Computed values

Compound; Symmetry; Case; Functional; Mean radial shift ⟨Δr⟩ of the defect's first neighbours (negative if inward) [Å]; Maximum change in position of a host atom [Å]
In2Ga2SSe3; R3m; neutral Ga-on-In antisite (site 1 of 2), 32-atom cell; PBE+D3(BJ); -0.141; 0.171